third transition state in the aqueous oxidation of the Si-Si bond of Si(SiH3)F2-SiH3 (a cluster model of silicon) by HO2⁻, 6 further explicit waters, etchant at 1 mol/L, multistep oxidation; at this point: Si-O forms, Si-Si breaks, O-O breaks and H transfer / ωB97M-V/SMD//B3LYP-D4 / Si-Si Wiberg bond order (bond to the leaving group): 0.64 / intrinsic atomic orbital charge on the central Si: 1.33 e / intrinsic atomic orbital charge on the leaving Si: 0.25 e
the intermediate in the aqueous oxidation of the Si-Si bond of SiF3-SiH3 (a cluster model of silicon) by H2SO5, 3 further explicit waters, etchant at 1 mol/L, its parts already together, multistep oxidation; at this point: adduct / ωB97M-V/SMD//B3LYP-D4 / Si-Si Wiberg bond order (bond to the leaving group): 0.86 / intrinsic atomic orbital charge on the central Si: 1.65 e / intrinsic atomic orbital charge on the leaving Si: 0.29 e / Si-O Wiberg bond order (new bond): 0.46
first-formed intermediate of Si-Si bond scission in SiH(SiH₃)(OH)-SiH₃ (cluster model of silicon) by NH₂O⁻ in aqueous solution, 3 further explicit waters, etchant at 1 mol/L, associative path; at this point: adduct / ωB97M-V/SMD//B3LYP-D4 / Si-Si Wiberg bond order (bond to the leaving group): 0.92 / intrinsic atomic orbital charge on the central Si: 0.74 e / intrinsic atomic orbital charge on the leaving Si: 0.32 e
second intermediate in the aqueous oxidation of the Si-Si bond of SiH2(OH)-SiH3 (a cluster model of silicon) by H2O2 with F⁻, 3 further explicit waters, etchant at 1 mol/L, its parts already together, multistep oxidation; at this point: adduct / ωB97M-V/SMD//B3LYP-D4 / Si-Si Wiberg bond order (bond to the leaving group): 0.96 / intrinsic atomic orbital charge on the central Si: 0.84 e / intrinsic atomic orbital charge on the leaving Si: 0.32 e
intermediate in the aqueous oxidation of the Si-Si bond of SiHF2-SiH3 (a cluster model of silicon) by H2O2 with NH3, 3 further explicit waters, etchant at 1 mol/L, its parts already together, multistep oxidation; at this point: adduct / ωB97M-V/SMD//B3LYP-D4 / Si-Si Wiberg bond order (bond to the leaving group): 0.88 / intrinsic atomic orbital charge on the central Si: 1.32 e / intrinsic atomic orbital charge on the leaving Si: 0.28 e / Si-O Wiberg bond order (new bond): 0.53
second transition state in the aqueous cleavage of the Si-Si bond of SiH3-SiH3 (a cluster model of silicon) by HF, 4 further explicit waters, etchant at 1 mol/L, associative path; at this point: Si-Si breaks and H transfer / ωB97M-V/SMD//B3LYP-D4 (remark: a structure keeps a stray imaginary mode) / Si-Si Wiberg bond order (bond to the leaving group): 0.16 / intrinsic atomic orbital charge on the central Si: 1.01 e / intrinsic atomic orbital charge on the leaving Si: -0.11 e
transition state in the aqueous cleavage of the Si-Si bond of SiH(OSiH3)2-SiH3 (a cluster model of silicon's native oxide) by acid hydrolysis with H3O⁺, 3 further explicit waters, etchant at 1 mol/L, direct path with no adduct; at this point: Si-O forms, Si-Si breaks and 2 H transfers / ωB97M-V/SMD//B3LYP-D4 / Si-Si Wiberg bond order (bond to the leaving group): 0.31 / intrinsic atomic orbital charge on the central Si: 1.55 e / intrinsic atomic orbital charge on the leaving Si: -0.10 e / Si-O Wiberg bond order (forming bond): 0.48
first transition state in the aqueous cleavage of the Si-Si bond of SiH3-SiH3 (a cluster model of silicon) by HF2⁻, 1 further explicit water, etchant at 1 mol/L, associative path; at this point: Si-F forms / ωB97M-V/SMD//B3LYP-D4 (remark: the vibrations don't confirm a saddle) / Si-Si Wiberg bond order (bond to the leaving group): 0.99 / intrinsic atomic orbital charge on the central Si: 0.52 e / intrinsic atomic orbital charge on the leaving Si: 0.35 e / Si-F Wiberg bond order (forming bond): 0.21
intermediate in the aqueous oxidation of the Si-Si bond of SiH(SiH₃)₂-SiH₃ (a cluster model of silicon) by HO₂⁻, 2 further explicit waters, etchant at 1 mol/L, multistep oxidation; at this point: with the bond whole / ωB97M-V/SMD//B3LYP-D4 / Si-Si Wiberg bond order (bond to the leaving group): 0.89 / intrinsic atomic orbital charge on the central Si: -0.04 e / intrinsic atomic orbital charge on the leaving Si: 0.58 e
the intermediate in the aqueous cleavage of the Si-Si bond of SiF3-SiH3 (a cluster model of silicon) by acid hydrolysis with H3O⁺, 3 further explicit waters, etchant at 1 mol/L, associative path; at this point: adduct / ωB97M-V/SMD//B3LYP-D4 / Si-Si Wiberg bond order (bond to the leaving group): 0.90 / intrinsic atomic orbital charge on the central Si: 1.64 e / intrinsic atomic orbital charge on the leaving Si: 0.30 e / Si-O Wiberg bond order (new bond): 0.65
the second transition state in the aqueous cleavage of the Si-Si bond of SiH3-SiH3 (a cluster model of silicon) by HF2⁻, no further explicit waters, etchant at 1 mol/L, associative path; at this point: Si-Si breaks and H transfer / ωB97M-V/SMD//B3LYP-D4 / Si-Si Wiberg bond order (bond to the leaving group): 0.70 / intrinsic atomic orbital charge on the central Si: 0.77 e / intrinsic atomic orbital charge on the leaving Si: 0.06 e
second transition state in the aqueous cleavage of the Si-Si bond of SiH(SiH3)(OH)-SiH3 (a cluster model of silicon) by HF2⁻ with NH4⁺, 3 further explicit waters, etchant at 1 mol/L, its parts already together, associative path; at this point: Si-Si breaks and 3 H transfers / ωB97M-V/SMD//B3LYP-D4 / Si-Si Wiberg bond order (bond to the leaving group): 0.10 / intrinsic atomic orbital charge on the central Si: 1.25 e / intrinsic atomic orbital charge on the leaving Si: -0.27 e